DFT results

Calculations on intermetallic Y2NiRh (space group Pmma, #51) (1 + 1 superlattice) with SevenNet-0 (machine-learned potential) yield a mean atomic volume of 22.2 Å³ per atom. Calculations on the zirconium palladium platinum silicide ZrPdPtSi2 (space group I-4m2, #119) with BEEF-vdW yield a mean atomic volume of 16.2 Å³ per atom. With PET-OMAD-S (machine-learned potential), we obtain for intermetallic HfZrGa2Sn4 (space group Cmmm, #65) (1 + 1 superlattice) a G_VRH of 25.29 GPa, a Young's modulus E in the Hill approximation of 69.42 GPa, a ν (Hill average) of 0.372, a polycrystalline longitudinal sound velocity of 3.751 km s⁻¹, a speed of sound (shear waves, polycrystal) of 1.691 km s⁻¹ and a Debye temperature from elastic constants of 206.6 K. Calculations on φ-In2Ag with r²SCAN yield a mean density of states in a window of roughly ±0.4 eV centred on EF of 0.380 states/eV per atom. With GGA-PBEsol, we obtain for intermetallic Sc2Ni8ZnAu (space group P-4m2, #115) (1 + 1 superlattice) an E_f of -0.43 eV atom⁻¹. Calculations on intermetallic ZrNiAuAl (space group P-3m1, #164) with r²SCAN yield a mean atomic volume of 16.5 Å³ per atom. With TPSS, we obtain for the zirconium aluminum carbide Zr3AlC (space group Pm-3m, #221) (remark: doubtful: the average over energy may be far from the value at the Fermi level itself, and can even change the other way) a mean density of states in a window of roughly ±0.4 eV centred on EF of 0.509 states/eV per atom. With LDA, we obtain for rock salt niobium carbide (space group Fm-3m, #225) an E_f of -0.66 eV atom⁻¹. Experiment gives NbC (Fm-3m) a formation enthalpy of -33.3 kcal/mol, or -0.722 eV/atom. Calculations on intermetallic MgIr2Sn2 (space group Pmmn, #59) with optB88-vdW yield a mean density of states in a window of roughly ±0.4 eV centred on EF of 0.410 states/eV per atom. Calculations on PbSnCa2AsP (space group P4mm, #99) (1 + 1 superlattice) with PET-OMAD-S (machine-learned potential) yield an E_f of -0.70 eV atom⁻¹. With LDA, we obtain for the titanium germanide Ti3Ge (space group Pm-3n, #223) a mean density of states in a window of roughly ±0.4 eV centred on EF of 1.443 states/eV per atom. With LDA, we obtain for MoAsP (space group Pmc2_1, #26) (1 + 1 superlattice) (remark: doubtful: it includes the strain energy of another functional's geometry) an E_f of -0.43 eV atom⁻¹. With LDA, we obtain for the tungsten niobium sulfide WNbS4 (space group P-6m2, #187) a mean density of states in a window of roughly ±0.4 eV centred on EF of 0.381 states/eV per atom. Calculations on GaAlNi4Si2Ge4 (space group P1, #1) (1 + 1 superlattice) with PET-OMat-S (machine-learned potential) yield a G_VRH of 67.95 GPa, a Young's modulus E in the Hill approximation of 173.2 GPa, a highest phonon frequency at q = 0 for the cell used in the calculation of 325.7 cm^-1, a ν (Hill average) of 0.274, a polycrystalline longitudinal sound velocity of 5.776 km s⁻¹ and a speed of sound (shear waves, polycrystal) of 3.222 km s⁻¹. Calculations on RuPdBaSiGe (space group C222, #21) (2 + 2 superlattice) with LDA yield an E_f of -0.65 eV atom⁻¹. With GGA-PBEsol, we obtain for Ta4VWMn2 (space group P4/mmm) (1 + 1 superlattice) a theoretical E_gap of 0.00 eV. Calculations on the nickel iridium germanide NiIrGe2 (space group P2_1/c, #14) (2 + 2 superlattice) with r²SCAN yield a density ρ of 11.36 g/cm^3, a mean distance to the closest neighbouring atom of 2.398 Å, a lattice parameter a of 6.850 Å, a cell length b of 6.117 Å, a c-axis lattice parameter of 5.528 Å and an angle between the a and c axes of the conventional cell of 90.22 deg. With r²SCAN, we obtain for Sc4As2BiSb (space group R-3m, #166) (1 + 1 superlattice) an E_f of -1.28 eV atom⁻¹. With PET-MAD-S 1.6 (machine-learned potential), we obtain for MgGeSbAs (space group P-4, #81) (2 + 2 superlattice) a mean atomic volume of 27.9 Å³ per atom. Calculations on Ba2Ag4Zn2SiGe (space group Pmm2) (1 + 1 superlattice) with HSEsol yield a mean atomic volume of 22.3 Å³ per atom. Calculations on Pb2Sb2O4ICl (space group Amm2, #38) with GGA-PBEsol yield a reciprocal of the direction-averaged inverse hole effective mass of 2.059 m_e. With GGA-PBEsol, we obtain for HfCoNiSi3 (space group R3m) an E_f of -0.58 eV atom⁻¹. With AM05, we obtain for Mn4Fe2AlGa (space group Pmmm) (1 + 1 superlattice) (remark: doubtful: it includes the strain energy of another functional's geometry) an E_f of -0.07 eV atom⁻¹. Calculations on intermetallic CdZn2Bi2 (space group P-3m1, #164) with HSE yield a mean density of states in a window of roughly ±0.4 eV centred on EF of 0.249 states/eV per atom.